First-principles data

r2SCAN meta-GGA gives AgSe (#216) a DOS within ~0.2 eV of E_F of 0.924 states/eV per atom and an average electron speed at the Fermi level of 4.900 10⁵ m/s.
DFT (PBEsol) predicts that AgCd2AlO4 (#10) (remark: doubtful) has a DOS within ~0.2 eV of E_F of 0.038 states/eV per atom.